Computed values

[PET-MAD-S 1.6 (machine-learned potential)] ordered Hg0.5Zn0.25Cd0.25S [No. 6], (2,2) superlattice: shear modulus (VRH average) = 17.57 GPa, polycrystalline Young's modulus (Hill) = 47.99 GPa, ν_VRH = 0.366, aggregate compressional wave velocity VP = 3.696 km s⁻¹, S-wave velocity of the polycrystalline material = 1.700 km s⁻¹, θD from the mean sound velocity = 197.3 K
[PET-OMat-S (machine-learned potential)] Ti2RhAu3 [No. 99]: shear modulus (VRH average) = 33.64 GPa, polycrystalline Young's modulus (Hill) = 94.26 GPa, elastic tensor component C11 = 175.7 GPa, elastic tensor component C12 = 172.9 GPa, elastic tensor component C13 = 125.0 GPa, elastic tensor component C33 = 232.2 GPa
[SevenNet-0 (machine-learned potential)] YLu [No. 164], (2,2) superlattice (remark: doubtful: it relaxed to a cell whose proportions differ from the given one's by over 8%): shear modulus (VRH average) = 9.22 GPa, polycrystalline Young's modulus (Hill) = 25.89 GPa, ν_VRH = 0.403, aggregate compressional wave velocity VP = 2.845 km s⁻¹, S-wave velocity of the polycrystalline material = 1.146 km s⁻¹, θD from the mean sound velocity = 122.8 K
[rev-vdW-DF2] LiTlCl4 [No. 12]: shear modulus (VRH average) = 9.51 GPa, polycrystalline Young's modulus (Hill) = 24.28 GPa, ν_VRH = 0.277
[MACE-MPA-0 (machine-learned potential)] ordered Si0.5Sn0.5 [No. 216]: shear modulus (VRH average) = 26.16 GPa, polycrystalline Young's modulus (Hill) = 69.75 GPa, elastic tensor component C11 = 96.03 GPa, elastic tensor component C12 = 56.60 GPa, elastic tensor component C44 = 31.61 GPa, ν_VRH = 0.333
[SevenNet-0 (machine-learned potential)] ordered Mo0.5W0.5Cr5 [No. 47], (1,1) superlattice: shear modulus (VRH average) = 30.60 GPa, polycrystalline Young's modulus (Hill) = 87.61 GPa, ν_VRH = 0.432, aggregate compressional wave velocity VP = 5.329 km s⁻¹, S-wave velocity of the polycrystalline material = 1.849 km s⁻¹, θD from the mean sound velocity = 270.6 K
[MACE-MPA-0 (machine-learned potential)] Co2PtPdCuSi [Pmm2], 1 + 1 superlattice: shear modulus (VRH average) = 30.83 GPa, polycrystalline Young's modulus (Hill) = 86.19 GPa, highest zone-center phonon frequency of the computed cell = 343.4 1/cm, ν_VRH = 0.398, aggregate compressional wave velocity VP = 4.335 km s⁻¹, S-wave velocity of the polycrystalline material = 1.785 km s⁻¹
[r2SCAN] BaSrO2 [P-6m2], 1 + 1 superlattice: shear modulus (VRH average) = 37.95 GPa, polycrystalline Young's modulus (Hill) = 98.57 GPa, ν_VRH = 0.299, aggregate compressional wave velocity VP = 4.813 km s⁻¹, S-wave velocity of the polycrystalline material = 2.578 km s⁻¹, θD from the mean sound velocity = 323.1 K
[MACE-MPA-0 (machine-learned potential)] ordered CrCoAl0.5Ga0.5 [No. 38], (1,1) superlattice: shear modulus (VRH average) = 70.80 GPa, polycrystalline Young's modulus (Hill) = 181.2 GPa, ν_VRH = 0.280, aggregate compressional wave velocity VP = 5.550 km s⁻¹, S-wave velocity of the polycrystalline material = 3.068 km s⁻¹, θD from the mean sound velocity = 448.0 K
[MACE-MPA-0 (machine-learned potential)] Ti2Ni3 [No. 63]: shear modulus (VRH average) = 45.68 GPa, polycrystalline Young's modulus (Hill) = 122.5 GPa, highest zone-center phonon frequency of the computed cell = 233.9 1/cm, ν_VRH = 0.340, aggregate compressional wave velocity VP = 5.192 km s⁻¹, S-wave velocity of the polycrystalline material = 2.555 km s⁻¹
[PET-OMat-S (machine-learned potential)] ordered Mg2Zn0.5Hg0.5As2 [No. 156], (1,1) superlattice: shear modulus (VRH average) = 19.35 GPa, polycrystalline Young's modulus (Hill) = 51.83 GPa, elastic tensor component C11 = 90.19 GPa, elastic tensor component C12 = 45.06 GPa, elastic tensor component C13 = 33.36 GPa, elastic tensor component C33 = 81.92 GPa
[SevenNet-0+D3(BJ) (machine-learned potential)] Li2Nb2FeRuPb2 [P-4m2], 1 + 1 superlattice: shear modulus (VRH average) = 28.81 GPa, polycrystalline Young's modulus (Hill) = 80.93 GPa, ν_VRH = 0.404, aggregate compressional wave velocity VP = 4.159 km s⁻¹, S-wave velocity of the polycrystalline material = 1.666 km s⁻¹, θD from the mean sound velocity = 225.7 K